Simulation summary

Co2In3 [P-3m1, No. 164] / GAM / calculated Eg 0.0 eV
Rb3NbO4 [I-42m, No. 121], (100) in-plane biaxial strain of +1.5% / HSE06 / calculated Eg 4.6 eV
Ti2TaMoRh2 [P4mm, No. 99] / HSE06 / calculated Eg 0.0 eV
Cd2Zn2SeTe3 [Amm2, No. 38] / GW (G₀W₀@HSE06) / calculated Eg 1.4 eV
NiHf [P31m] / r2SCAN+rVV10 / calculated Eg 0.0 eV
Na2ThSb2 [P-3m1, No. 164] / HSE06 / calculated Eg 1.2 eV
K2Au4AsP [P1, No. 1] / HSE06 / calculated Eg 1.0 eV
Ti3Sn [Pm-3m], +3.38% shear strain between [110] and [001] / HSE06 / calculated Eg 0.0 eV